Computed values

* CaPt3B2 in P6/mmm, hexagonal: hybrid DFT (HSE06) density of states within about 0.2 eV of the Fermi level 0.223 states/eV per atom
* Ta4NiCo in I422, tetragonal, under uniaxial strain of +1.5% in the [001] direction: hybrid DFT (HSE06) density of states within about 0.2 eV of the Fermi level 0.736 states/eV per atom, energy relative to the unstrained cell 3.699 meV/atom, uniaxial stress, positive in tension 5.166 GPa
* Pb2ZnSnTe4 in R-3m, rhombohedral: SCAN density of states within about 0.2 eV of the Fermi level 0.061 states/eV per atom
* LaInSiSn in Pmmm, orthorhombic, in the unit cell of LaInGaSn: SCAN+rVV10 density of states within about 0.2 eV of the Fermi level 0.482 states/eV per atom
* AuAl6Si2 in P-62m: rVV10 (remark: doubtful) density of states within about 0.2 eV of the Fermi level 0.344 states/eV per atom
* IrRuSi2 in Pmn21, orthorhombic: DFT-LDA density of states within about 0.2 eV of the Fermi level 0.328 states/eV per atom
* CaPd2Ga3 in P6/mmm, hexagonal: r²SCAN+SOC density of states within about 0.2 eV of the Fermi level 0.446 states/eV per atom
* MgZnAl in Cmcm: DFT-LDA density of states within about 0.2 eV of the Fermi level 0.340 states/eV per atom
* MgZr3 in I4/mmm, +1.5% biaxial strain in the (001) plane: BEEF-vdW (remark: doubtful: the average over energy may be far from the value at the Fermi level itself, and can even change the other way) density of states within about 0.2 eV of the Fermi level 0.870 states/eV per atom
* TaMn4Os in F-43m, cubic: hybrid DFT (HSE06) density of states within about 0.2 eV of the Fermi level 0.485 states/eV per atom, shear modulus (Hill average) 126.6 GPa, Young's modulus (Hill average) 333.6 GPa, elastic constant C11 451.3 GPa, elastic constant C12 232.7 GPa, elastic constant C44 139.6 GPa
* Ca3MgCu2 in P4/mmm, +1% biaxial strain in the (100) plane, other dimensions held: LDA (VWN) density of states within about 0.2 eV of the Fermi level 0.848 states/eV per atom
* LaYAuZn in F-43m, cubic: AM05 density of states within about 0.2 eV of the Fermi level 0.868 states/eV per atom, mean Fermi velocity 4.000 10⁵ m/s